O vacancy near the amorphous HfO2/amorphous SiO2 interface, distance to interface 1 = 2.7 Å, in a-HfO2, Hf coordination number 3
functional: HSE
remark: one site in one model; this method missed its lab check
isotropic Hf-177 hyperfine coupling of the atom with the most spin (charge state +1): 151.4 MHz